DFT results

formula	space group	method	remark	relative energy E_rel (reference: P3221 structure) [meV per atom]
fluorite-type silicon dioxide	No. 225	DFT (r2SCAN)	doubtful: it includes the strain energy of another functional's geometry	1304
cinnabar mercuric telluride	No. 152	PBE+D3(BJ)	doubtful: it includes the strain energy of another functional's geometry	-0.49
rocksalt mercuric sulfide	-	DFT-PBE	doubtful: it includes the strain energy of another functional's geometry	151.3